- InGaZnO4 in the amorphous state, Zn atom (bonded to 4 O at 1.91 to 2.02 Å), defect-free, melt-quenched sample 2: r2SCAN with semicore states (remark: such values missed their lab check; a learned potential made the glass) ⁶⁷Zn quadrupole coupling constant (C_Q) 22.3 MHz